Calculated properties

MoO2Cl2 adsorbed on a full inhibitor layer of benzenethiol (bound by PhSH → C6H5* + S* + ½ H2; 2.0 per nm²), less one molecule per cell, on bare molybdenum(110) (1.54 nm² cell) was studied in r2SCAN+rVV10, where its minimum O(molecule)–Mo(surface) distance equals 2.06 angstrom, its closest-contact distance r$_{min}$ from adsorbate Mo to surface Mo equals 2.53 angstrom, its vertical position of the precursor's Mo atom relative to the topmost non-hydrogen atom of the unperturbed layer, positive above equals -0.5 angstrom and its Bader charge of the adsorbate equals -2.52 e.